Computed values

compound  symmetry  system  method  remark  result
RhF3  R-3c  neutral F vacancy, 32-atom cell  GGA-PBEsol  doubtful: the moment doesn't fit the electron count, so bands are partly filled on this k-mesh  theoretical gap between the highest occupied and lowest unoccupied levels 0.000 eV
tungstenite (tungsten disulphide)  P63/mmc  neutral W monovacancy, supercell of 24 atoms  HSE06@PBE  doubtful: the step to a band edge, which was taken from another method's bands, may not hold here  theoretical gap between the highest occupied and lowest unoccupied levels 0.050 eV
Al1 Ga4 In1 N6  Cm  neutral N self-interstitial, supercell of 36 atoms  GGA-PBEsol  -  theoretical gap between the highest occupied and lowest unoccupied levels 0.000 eV
Al4 As3 P1  Cm  neutral P antisite on the As site (site 2 of 4), supercell of 32 atoms  HSE06@PBE  -  theoretical gap between the highest occupied and lowest unoccupied levels 2.009 eV
In2 S1 Se1  P-6m2  Cd substituting for In (next to 1 In and 3 Se), 1 of 16 replaced  HSE06  -  theoretical gap between the highest occupied and lowest unoccupied levels 0.000 eV
Ge3 Ru4 Si1  R3  -  optB88-vdW  -  theoretical gap between the highest occupied and lowest unoccupied levels 0.128 eV
Ge1 Sn1  P63mc  P substituting for Ge, 1 of 24 replaced  r²SCAN  -  theoretical gap between the highest occupied and lowest unoccupied levels 0.000 eV
spinel zinc orthostannate  Fd-3m  neutral Sn monovacancy, supercell of 28 atoms  GGA-PBEsol  -  theoretical gap between the highest occupied and lowest unoccupied levels 0.000 eV
As1 Ga5 In1 P5  P3m1  Ti substituting for Ga (site 4 of 5), Ti doping level: 20%  HSE06  -  theoretical gap between the highest occupied and lowest unoccupied levels 0.000 eV; total magnetization of the cell 1 μB; maximum spin magnetic moment on a single atom 0.865 μB
As1 Ca2 Mg4 N3  Cm  -  GGA-PBE  -  theoretical gap between the highest occupied and lowest unoccupied levels 0.040 eV
Ga3 Ge4 Te4 Tl1  P1  neutral Ge self-interstitial, supercell of 24 atoms  rVV10  -  theoretical gap between the highest occupied and lowest unoccupied levels 0.000 eV
As2 Ga2 In3 P3  Cm  neutral In monovacancy (next to 4 P), supercell of 30 atoms  HSE06  doubtful: the step to a band edge, which was taken from another method's bands, may not hold here  theoretical gap between the highest occupied and lowest unoccupied levels 0.000 eV
Hf1 Pt1 Si1  Pnma  Ni substituting for Pt, 1 of 8 replaced  GGA-PBE  -  theoretical gap between the highest occupied and lowest unoccupied levels 0.000 eV
Al1 Bi2 Ga1  P-4m2  Sn substituting for Ga, 1 of 8 replaced  GGA-PBEsol  -  theoretical gap between the highest occupied and lowest unoccupied levels 0.000 eV
beta-molybdenum disilicide  P6222  neutral Si monovacancy, supercell of 27 atoms  GGA-PBEsol  -  theoretical gap between the highest occupied and lowest unoccupied levels 0.000 eV
Cd3 Hg2 S5  R3m  Bi substituting for S (site 1 of 5), Bi doping level: 20%  GGA-PBEsol  -  theoretical gap between the highest occupied and lowest unoccupied levels 0.000 eV